Computed values

HSE06+D3 gives 1T-PtS2 (P-3m1) (+0.75% shear strain between [1-100] and [0001]) a calculated VBM–CBM gap of 1.3 eV. When unstrained PtS2 (P-3m1) is measured, the band gap is 0.95 eV. SG4 predicts that KLi5Bi2 (#156) (remark: without LO-TO splitting) has a highest-frequency Γ mode without LO–TO splitting of 420 1/cm. M06-SX gives Ag2CdGeSe2Te2 (#5) a calculated VBM–CBM gap of 0.9 eV. vdW-DF2 gives Mg3PI3 (Pm) a lowest optical phonon frequency at Γ (imaginary shown as negative) of 34.38 1/cm.